First-principles data

| Formula | Symmetry | System | Theory | Remark | Magnetic moment per atom [Bohr magnetons per atom] |
|---|---|---|---|---|---|
| VSSe | - | two-dimensional (2D) nanosheet | PBE | - | 0.30 |
| Fe2Ni | I4/mmm, #139 | - | PBEsol | - | 1.81 |
| Li2Ni3TaO8 | R-3m | - | r2SCAN | - | 0.21 |
| FeVO4 | Immm | - | PBEsol | - | 0.00 |
| FeCoNi2 | Cm | +1% biaxial strain in the (001) plane | LDA | doubtful | 1.30 |
| CrNbS4 | - | two-dimensional (2D) nanosheet | HSE03 | not the ground state | 0.47 |
| Co3NiIn2 | Amm2, #38 | - | PBE | - | 0.67 |
| SmPtGa3 | I-4m2 | - | PBE | - | 1.16 |
| RbScCuN2 | P-4m2, #115 | +1.8% [100]/[001] shear strain | PW91 | - | 0.00 |
| FePt2Ni9 | P4/mmm, #123 | uniaxial [001] strain of +1% | PBEsol | - | 0.79 |
| Sr4CrO6 | C2/c | - | r2SCAN | - | 0.18 |
| CdCuO2 | P3m1, #156 | uniaxial [0001] strain of +0.8% | LDA | - | 0.00 |
| MnFe2Co9 | P4/mmm, #123 | - | PBE | - | 1.75 |
| Mn2OSe | R-3m, #166 | - | PBEsol | - | 2.02 |
| CrTiN2 | P4/mmm, #123 | - | PBE | - | 0.63 |
| V2TaMoO8 | Cmmm, #65 | uniaxial [100] strain of -2.25% | PBE | - | 0.41 |